Simulation summary

PBEsol+D3(BJ) predicts that a (010)-oriented surface of rubidium hydrosulfide (P21/m, monoclinic) (15.1 Å thick) has an electron affinity of 1.55 eV.
r2SCAN gives a (100)-oriented surface of Cs2SnCl2I2 (I4/mmm, tetragonal) (8.3 Å thick) an electron affinity of 2.70 eV.
AM05 predicts that a (010)-oriented surface of AgIn2Te3I (Cm, monoclinic) (8.9 Å thick) has an electron affinity of 4.02 eV.
PBEsol gives a (010)-oriented surface of InAl2NAs2 (Cm, monoclinic) (5.6 Å thick) an electron affinity of 4.48 eV.
N12-SX predicts that the (001) surface of BaCaPb (P4/nmm) (8.4 Å film) has an electron affinity of 1.46 eV.
r2SCAN gives a (11-20)-oriented surface of CaSb (R3m, rhombohedral) (9.7 Å thick) an electron affinity of 3.73 eV.
PBEsol predicts that a (100)-oriented surface of Cs2Rb2OAt2 (I4/mmm, tetragonal) (11.3 Å thick) has an electron affinity of 1.92 eV.
PBEsol gives a (11-20)-oriented surface of CrAlF6 (R-3, rhombohedral) (5.0 Å thick) an electron affinity of 6.61 eV.